r²SCAN+rVV10 run on CuScS2 (#156) finished: crystal density = 4.00 g/cm³, formation energy ΔE_cp relative to the most competing phases = -30 meV per atom, crystal binding energy relative to isolated atoms = 5.13 eV per atom
VASP (PBEsol) run on Si at +0.3% strain with dopant density N_Ga = 1 × 10¹⁶ cm⁻³ (remark: the next with an even envelope) finished: next-level splitting = 20.0 meV
VASP (PBE+U) run on Ba in a 20 nm thick Ga17In19N36 layer finished: E_t − E_v = 1.027 eV, electron capture barrier height = 0.00491 eV, log10 SRH carrier lifetime = -9.99 s
r2SCAN run on LuScO2Cl2 (#10) finished: heat of formation = -3.32 eV per atom